First-principles data

amorphous Al2O3 with 7.2 OH per nm², reaction Mo(CO)6 → Mo(CO)5* + CO at a full inhibitor layer of (dimethylamino)dimethyl(octyl)silane (bound by SiMe2(nOct)(NMe2) + H* → SiC10H23* + C2H7N; 2.7 per nm²), 1.11 nm² cell, gas at 10 Pa / transition-state theory on HSE06-D3(BJ)//r²SCAN+rVV10 (remark: not checked against measurements; from a constrained structure, not a true saddle; one patch of a glass that a learned potential made; the slab has a lower form; with estimated vibrations) / Arrhenius activation energy referenced to the adsorbed state at 250 °C 6.84 eV / log10 of the rate constant from the adsorbed state in s⁻¹ at 250 °C -53.6 / log10 of the probability of reaction per gas-surface collision at 250 °C -63.1
OH/NH-covered β-Si3N4(0001), with 6.0 OH nm⁻² and 6.0 NH nm⁻², reaction O-H* + Ru(acac)2(CO)2 → O-Ru(acac)(CO)2* + Hacac (Ru(acac)2(CO)2 = bis(acetylacetonato)dicarbonylruthenium), supercell area 1.50 nm², p_gas = 10 Pa / transition-state theory on ωB97M-V//r²SCAN+rVV10 (remark: r2SCAN+rVV10 missed its lab check on sticking probabilities; the saddle may be that of another motion; the slab has a lower form) / Arrhenius activation energy referenced to the adsorbed state at 250 °C 1.11 eV / log10 of the rate constant from the adsorbed state in s⁻¹ at 250 °C 2.5 / log10(k_−1/s⁻¹) for the reverse step at 250 °C 9.5 / log10 of the probability of reaction per gas-surface collision at 250 °C -9.1
methylated amorphous SiO2 (a model of SiOCH), with 2.8 Si-CH3 and 1.4 OH per nm², reaction [C4H10O3P]* + Ru(chd)(CO)3 → [C4H10O3P]Ru(chd)(CO)2* + CO (Ru(chd)(CO)3 = tricarbonyl(1,3-cyclohexadiene)ruthenium) at a full inhibitor layer of butylphosphonic acid (bound by BuPO3H2 + OH* → PC4H10O3* + H2O; 0.7 per nm²), 1.45 nm² cell, gas at 10 Pa / transition-state theory on HSE06-D3(BJ)//r²SCAN+rVV10 (remark: not checked against measurements; an unconfirmed saddle; one patch of a glass that a learned potential made; the slab may have a lower form; with estimated vibrations) / Arrhenius activation energy referenced to the adsorbed state at 250 °C 2.56 eV / log10 of the rate constant from the adsorbed state in s⁻¹ at 250 °C -13.1 / log10(k_−1/s⁻¹) for the reverse step at 250 °C 1.7 / log10 of the probability of reaction per gas-surface collision at 250 °C -25.1
pristine Ru(0001), reaction C6H6 → C6H5* + H* (by C-H scission), supercell area 1.01 nm², p_gas = 10 Pa / transition-state theory on optB88-vdW//r²SCAN+rVV10 (remark: r2SCAN+rVV10 missed its lab check on sticking probabilities) / Arrhenius activation energy referenced to the adsorbed state at 250 °C 0.78 eV / log10 of the rate constant from the adsorbed state in s⁻¹ at 250 °C 5.4 / log10(k_−1/s⁻¹) for the reverse step at 250 °C 8.4 / log10 of the probability of reaction per gas-surface collision at 250 °C 0.0
pristine Co(0001), reaction [C4H7O]* + HfCl4 → Cl* + [C4H7O]HfCl3* at a full inhibitor layer of butanal (bound by butanal → C4H7O* + ½ H2; 6.1 per nm²), supercell area 1.47 nm², p_gas = 10 Pa / transition-state theory on rev-vdW-DF2//r²SCAN+rVV10 (remark: not checked against measurements; a higher saddle may lie on the way; from a constrained structure, not a true saddle; the top may be a constrained point on the way into the layer; with estimated vibrations) / Arrhenius activation energy referenced to the adsorbed state at 250 °C 2.99 eV / log10 of the rate constant from the adsorbed state in s⁻¹ at 250 °C -16.7 / log10(k_−1/s⁻¹) for the reverse step at 250 °C 6.1 / log10 of the gross forward rate per site in s⁻¹ at 250 °C, not corrected for the reverse reaction -27.2
OH-terminated amorphous HfO2 (6.7 OH nm⁻²), reaction Ru(chd)(CO)3 → Ru(chd)(CO)2* + CO (Ru(chd)(CO)3 = tricarbonyl(1,3-cyclohexadiene)ruthenium), supercell area 1.19 nm², p_gas = 10 Pa / transition-state theory on HSE06-D3(BJ)//r²SCAN+rVV10 (remark: r2SCAN+rVV10 missed its lab check on sticking probabilities; one patch of a glass that a learned potential made) / Arrhenius activation energy referenced to the adsorbed state at 250 °C 1.62 eV / log10 of the rate constant from the adsorbed state in s⁻¹ at 250 °C -2.8 / log10(k_−1/s⁻¹) for the reverse step at 250 °C 10.0 / log10 of the probability of reaction per gas-surface collision at 250 °C -9.7
pristine W(110), reaction Hf(MeCp)2Me(OMe) → C14H19HfO* + H* (by C-H scission; Hf(MeCp)2Me(OMe) = methoxo(methyl)bis(methylcyclopentadienyl)hafnium) at a full inhibitor layer of acetic acid (bound by AcOH → C2H3O2* + ½ H2; 7.4 per nm²), less one molecule per cell,, supercell area 1.48 nm², p_gas = 10 Pa / transition-state theory on r²SCAN+rVV10 (remark: not checked against measurements; an unconfirmed saddle; with estimated vibrations) / Arrhenius activation energy referenced to the adsorbed state at 250 °C 2.14 eV / base-10 logarithm of the Arrhenius A factor for reaction from the adsorbed precursor state in s⁻¹ at 250 °C 10.7 / log10 of the rate constant from the adsorbed state in s⁻¹ at 250 °C -10.0 / log10 of the probability of reaction per gas-surface collision at 250 °C -24.6
pristine Cu(111), reaction Hf(NMe2)4 → Hf(NMe2)3* + NMe2* (Hf(NMe2)4 = tetrakis(dimethylamido)hafnium) at a full inhibitor layer of benzotriazole (bound by benzotriazole → C6H4N3* + ½ H2; 4.7 per nm²), supercell area 1.48 nm², p_gas = 10 Pa / transition-state theory on optB88-vdW//r²SCAN+rVV10 (remark: not checked against measurements; a surface atom is drawn up, over an unknown barrier; from a constrained structure, not a true saddle; with estimated vibrations) / Arrhenius activation energy referenced to the adsorbed state at 250 °C 3.49 eV / log10 of the rate constant from the adsorbed state in s⁻¹ at 250 °C -23.7 / log10 of the probability of reaction per gas-surface collision at 250 °C -35.4
bare Ge(100), with buckled dimers (p(2×2)), reaction SiHCl3 → SiHCl2* + Cl*, 1.28 nm² cell, gas at 10 Pa / transition-state theory on rev-vdW-DF2//r²SCAN+rVV10 (remark: this method missed its lab check on sticking probabilities; a lower path may exist) / Arrhenius activation energy referenced to the adsorbed state at 250 °C 0.43 eV / log10 of the rate constant from the adsorbed state in s⁻¹ at 250 °C 8.0 / log10(k_−1/s⁻¹) for the reverse step at 250 °C -1.2 / log10 of the gross forward rate per site in s⁻¹ at 250 °C, not corrected for the reverse reaction -0.8
bare TiSi2(001) in the C54 phase, reaction Hf(NMe2)4 → C8H23HfN4* + H* (by C-H scission; Hf(NMe2)4 = tetrakis(dimethylamido)hafnium) at a full inhibitor layer of butanethiol (bound by BuSH → C4H9S* + H*; 5.1 per nm²), supercell area 1.57 nm², p_gas = 10 Pa / transition-state theory on optB88-vdW//r²SCAN+rVV10 (remark: not checked against measurements; a higher saddle may lie on the way; an unconfirmed saddle; the slab has a lower form; with estimated vibrations) / Arrhenius activation energy referenced to the adsorbed state at 250 °C 3.26 eV / log10 of the rate constant from the adsorbed state in s⁻¹ at 250 °C -23.3 / log10 of the probability of reaction per gas-surface collision at 250 °C -35.9
OH-terminated amorphous Ta2O5 (4.7 OH nm⁻²), reaction O-H* + RuCpEt(CO)2 → O-Ru(C5H5)(CO)2* + C2H6 (RuCpEt(CO)2 = dicarbonyl(cyclopentadienyl)(ethyl)ruthenium), supercell area 1.27 nm², p_gas = 10 Pa / transition-state theory on HSE06-D3(BJ)//r²SCAN+rVV10 (remark: r2SCAN+rVV10 missed its lab check on sticking probabilities; one patch of a glass that a learned potential made; the slab has a lower form) / Arrhenius activation energy referenced to the adsorbed state at 250 °C 1.05 eV / log10 of the rate constant from the adsorbed state in s⁻¹ at 250 °C 2.5 / log10(k_−1/s⁻¹) for the reverse step at 250 °C -2.5 / log10 of the probability of reaction per gas-surface collision at 250 °C -4.0
bare TiN(100), reaction Ru(EtCp)2 → C14H17Ru* + H* (by C-H scission, on the surface's metal atoms; Ru(EtCp)2 = bis(ethylcyclopentadienyl)ruthenium) at a full inhibitor layer of aniline (bound by aniline → C6H6N* + ½ H2; 4.5 per nm²), 1.78 nm² cell, gas at 10 Pa / transition-state theory on rev-vdW-DF2//r²SCAN+rVV10 (remark: not checked against measurements; from a constrained structure, not a true saddle; with estimated vibrations) / Arrhenius activation energy referenced to the adsorbed state at 250 °C 2.91 eV / log10 of the rate constant from the adsorbed state in s⁻¹ at 250 °C -14.5 / log10 of the probability of reaction per gas-surface collision at 250 °C -29.1
amorphous WO3 surface bearing 4.1 OH groups per square nanometer, a model of the native oxide on W metal, reaction C2H3O2* + H2O → AcOH + OH* at a full inhibitor layer of acetic acid (bound by AcOH + OH* → C2H3O2* + H2O; 3.4 per nm²), supercell area 1.46 nm², p_gas = 10 Pa / transition-state theory on HSE06-D3(BJ)//r²SCAN+rVV10 (remark: r2SCAN+rVV10 missed its lab check on layers' densities and losses; a higher saddle may lie on the way; one patch of a glass that a learned potential made; other bonds change too) / Arrhenius activation energy referenced to the adsorbed state at 250 °C 1.81 eV / log10 of the rate constant from the adsorbed state in s⁻¹ at 250 °C -4.8 / log10(k_−1/s⁻¹) for the reverse step at 250 °C -7.3
Cl-terminated Si(100)-(2×1), one Cl per surface dimer atom, reaction Cl* + AsH3 → AsH2* + HCl, supercell area 1.18 nm², p_gas = 10 Pa / transition-state theory on HSE06-D3(BJ)//r²SCAN+rVV10 (remark: r2SCAN+rVV10 missed its lab check on sticking probabilities) / Arrhenius activation energy referenced to the adsorbed state at 250 °C 0.96 eV / log10 of the rate constant from the adsorbed state in s⁻¹ at 250 °C 1.4 / log10(k_−1/s⁻¹) for the reverse step at 250 °C 8.6 / log10 of the probability of reaction per gas-surface collision at 250 °C -11.5